Calculated properties

[rev-vdW-DF2] NiCl adsorbed on (110)-oriented, Al/Ni-terminated NiAl after predeposition of 12.8 Al atoms per nm², simulation cell of 0.94 nm² in the surface plane: shortest bond from adsorbate Ni to surface Al = 2.34 Å, shortest bond from adsorbate Cl to surface Al = 2.30 Å, Ni-Cl bond length within the adsorbate = 2.27 Å